Task: estimate the SevenNet-l3i5 (machine-learned potential) result for Al5As2Sb3 [I-4m2].
Answer: formation energy -0.28 eV/atom

Q: What does PW91 give for Pd<sub>2</sub>Si [I4/mmm] (remark: doubtful: it includes the strain energy of another functional's geometry)?
A: The formation energy is -0.61 eV/atom.
When Pd2Si (P-62m) is measured, the formation enthalpy is -240 kJ/mol, or -0.828 eV/atom (298 K).

Task: estimate the PET-OMat-S (machine-learned potential) result for WNi [Pmm2] (-1.5% biaxial strain in the (001) plane, other dimensions held).
Answer: energy relative to the unstrained cell 10.70 meV/atom and mean in-plane stress, positive in tension -8.774 GPa

Task: estimate the LDA result for Pt3TeSSe4 [Cm].
Answer: density of states within about 0.2 eV of the Fermi level 0.192 states/eV per atom

Task: estimate the PET-OMat-S (machine-learned potential) result for Cd2SSe [I212121].
Answer: volume 28.0 Å³/atom

Q: What does PBE+U give for FeRb<sub>2</sub>Se<sub>2</sub>O<sub>6</sub> [R-3m]?
A: The net magnetic moment is 0.00 μB/atom.

Q: What does GGA-PBE give for ordered Ge<sub>0.5</sub>Si<sub>0.5</sub>O<sub>2</sub> [Cmmm] (+1% uniaxial strain along [010])?
A: The energy relative to the unstrained cell is 1.016 meV/atom and the uniaxial stress, positive in tension is 4.150 GPa.

Q: What does GGA-PBEsol give for CdB<sub>2</sub>ZrO<sub>6</sub> [R-3] (-1% biaxial strain in the (0001) plane)?
A: The mean electron effective mass is 0.63 m_e.

Q: What does revPBE give for TiZrHf<sub>2</sub>O<sub>8</sub> [I-42m] (+1% biaxial strain in the (001) plane)?
A: The theoretical smallest direct gap is 3.385 eV.

Q: What does WC give for full-Heusler SnCo<sub>2</sub>V?
A: The theoretical band gap is 0.00 eV.

Task: estimate the PET-OMat-S (machine-learned potential) result for TaWMo2Si8 [Pmmm] (-0.75% biaxial strain in the (100) plane).
Answer: energy relative to the unstrained cell 2.095 meV/atom and mean in-plane stress, positive in tension -3.225 GPa

Task: estimate the PET-OMat-S (machine-learned potential) result for Ag2CoAl [P3m1].
Answer: lowest optical phonon at the zone centre (negative if imaginary) 54.32 cm⁻¹

Q: What does PBE+U give for Mn<sub>4</sub>NbBaO<sub>8</sub> [P4/m]?
A: The formation energy is -2.12 eV/atom.

Task: estimate the GGA-PBE result for VO<sub>2</sub>Br [P4/mmm] (on the lattice of TaO2Br).
Answer: net magnetic moment 0.01 μB/atom

Task: estimate the GGA-PBEsol result for AlCuCo [P3m1] (remark: without LO-TO splitting).
Answer: highest zone-center phonon frequency 338 cm-1

Q: What does GGA-PBE give for MoSi3O8 [P-4m2] (at 12 GPa)?
A: The lattice constant a is 3.539 Å, the lattice constant c is 8.969 Å, the density is 4.556 g/cm³, the mean distance to the nearest neighbour is 1.768 Å and the mean distance from the Mo site to its 4 nearest neighbours is 1.898 Å.